Calculated properties

Li2Mg2AgGa5 (P4_2/m, no. 84); r²SCAN; theoretical density 5.09 g/cc; E_hull (compound itself excluded from the hull) 98 meV atom⁻¹; cohesive energy 2.52 eV per atom; density of states at the Fermi level 0.29 per eV per atom